First-principles data

[r2SCAN+rVV10] acetic acid adsorbed on hydroxylated bixbyite Y2O3(111), with 3.1 bridging OH per nm², coverage 0.52 per nm², intact (remark: at best metastable, as a reacted form is lower in r2SCAN+rVV10): shortest bond from adsorbate O to surface Y = 2.28 angstrom, shortest bond from adsorbate C to surface O = 1.42 angstrom, maximum adsorption-induced C–O bond length change = 0.161 angstrom, largest C-C bond length change upon adsorption = 0.023 angstrom, maximum adsorption-induced O–H bond length change = -0.006 angstrom